{"formula": "Ba-Mg-Au compound BaMg5Au2", "sg": "Immm", "xc": "DFT-HSE06", "electronic density of states near the Fermi level (within about 0.4 eV) [states/eV per atom]": 0.462}
{"formula": "palladium selenide Pd3Se2", "sg": "Cmcm", "xc": "DFT-r2SCAN", "electronic density of states near the Fermi level (within about 0.4 eV) [states/eV per atom]": 0.589}
{"formula": "NbWO4", "sg": "I41md", "case": "(110) surface, 7.3 Å film", "xc": "PET-OMat-S (machine-learned potential)", "surface energy γ [J m-2]": 1.0}
{"formula": "tin telluride SnTe5", "case": "(100) slab, with a thickness of about 11 Å", "xc": "DFT (LDA)", "remark": "doubtful", "electronic density of states near the Fermi level (within about 0.2 eV) [states/eV per atom]": 0.539}
{"formula": "HfAuAl", "sg": "P-6m2", "case": "(11-20) surface, 6.6 Å film", "xc": "LDA+SOC", "electronic density of states near the Fermi level (within about 0.2 eV) [states/eV per atom]": 0.867}
{"formula": "Hf-Mn-Fe compound Hf2Mn3Fe", "case": "(10-10) slab, thickness: approx. 12 Å, indexing: ordered cell", "xc": "DFT-HSE06", "net magnetic moment μ [μ_B/atom]": 1.7}
{"formula": "strontium aluminum oxide SrAl4O7", "sg": "C2/c", "case": "Hg atom occupying an Al lattice site (site 1 of 2), 1-in-16 replacement", "xc": "DFT-HSE06", "lattice parameter a [Å]": 13.23, "unit cell dimension b [Å]": 9.107, "c lattice constant [Å]": 5.561, "mean dopant–neighbour distance over the 4 closest atoms [Å]": 2.150, "change in average atomic volume [%]": 1.983}
{"formula": "palladium molybdenum phosphide PdMoP2", "sg": "P6_3/mmc", "case": "neutral vacant P site, 32-atom supercell", "xc": "DFT-r2SCAN", "electronic density of states near the Fermi level (within about 0.4 eV) [states/eV per atom]": 0.369}
{"formula": "La2Ru3RhSi2P2", "sg": "C2", "xc": "DFT-r2SCAN", "theoretical density [g/cm3]": 7.674, "average nearest-neighbor distance ⟨dNN⟩ [Å]": 2.521, "lattice parameter a [Å]": 5.838, "unit cell dimension b [Å]": 10.19, "c lattice constant [Å]": 5.837, "β (conventional cell) [deg]": 90.08}
{"formula": "LaRhPdP2", "sg": "P4/nmm", "case": "(100) surface, 8.4 Å film", "xc": "TM", "electronic density of states near the Fermi level (within about 0.2 eV) [states/eV per atom]": 0.604}
{"formula": "Ta-Rh compound TaRh3", "sg": "P6_3/mmc", "case": "(0001)-oriented surface, 4.4 Å slab", "xc": "DFT-r2SCAN", "electronic density of states near the Fermi level (within about 0.2 eV) [states/eV per atom]": 1.027}
{"formula": "Pt-Al-In-Ga compound PtAl2In2Ga", "sg": "P-4m2", "xc": "DFT-HSE06", "electronic density of states near the Fermi level (within about 0.4 eV) [states/eV per atom]": 0.265, "GH [GPa]": 29.50, "VRH-averaged elastic modulus E [GPa]": 78.85, "Poisson's ratio (Hill)": 0.337, "longitudinal sound velocity vl (polycrystalline) [km s⁻¹]": 4.019, "S-wave velocity of the polycrystalline material [km s⁻¹]": 1.995}